Calculated properties

Formula, Space group, System, Theory, Remark, Result, observed
Cs2AgScF6, "Fm-3m, no. 225", -, HSE, -, calculated least direct gap 5.97 eV, -
BaNiVS3, "Cmcm, no. 63", -, r²SCAN, the magnetic order is undecided, net moment 0.17 μB per atom, -
LaIrSi3, "I4mm, no. 107", compare: mixture, PBEsol against the same mixture, -, energy in PBEsol above the mixture of its competing phases -90 meV per atom, -
SrPdSn3, "I4mm, no. 107", -, GGA-PBE, -, energy of formation -0.57 eV per atom, -
hexagonal cesium magnesium chloride, -, -, GGA-PBE, -, volume 30.2 Å³ per atom, -
LaAu3Br6, "R-3, no. 148", -, GGA-PBE, -, volume 37.6 Å³ per atom, -
zircon-type praseodymium orthovanadate, -, element: Li, r²SCAN, -, largest strain on filling it with Li 1.8 %; mean voltage of filling it with Li 1.26 V; capacity on filling it with Li 102 mAh/g, -
sodium nitrite (NaNO2), "P-421m, no. 113", -, DD-r²SCANH, -, calculated band gap 8.20 eV, "NaNO2 (phase not stated): optical gap 3.14 eV (single crystal, 298 K, approximate value, ferroelectric phase, intrinsic absorption edge)"
NaMnGe, "P4/nmm, no. 129", -, r²SCAN, -, energy of formation -0.18 eV per atom, -
zinc titanium nitride (ZnTiN2), "P63mc, no. 186", -, r²SCAN, -, volume 10.6 Å³ per atom, -
Dy2MgSn2, P4/mbm, -, GGA-PBE, -, energy of formation -0.62 eV per atom, -
defect chalcopyrite HgGa2S4, I-4, -, r²SCAN, -, density 4.85 g/cm³; energy above competing phases -30 meV/atom, density 5 g/cm³ (defect chalcopyrite)
CaNi2Si3, "P4mm, no. 99", -, r²SCAN, -, density 4.45 g/cm³; cohesive energy 4.74 eV/atom; states at Fermi level 0.42 per eV per atom, -
K3P7, "R3m, no. 160", -, HSEsol, -, energy of formation -0.34 eV per atom, -
Na2LiBN2, "P42/mnm, no. 136", -, GGA-PBE, -, volume 13.1 Å³ per atom, -
BeNb4Te2Cl2, "I4/mmm, no. 139", -, r²SCAN+rVV10, -, volume 23.1 Å³ per atom, -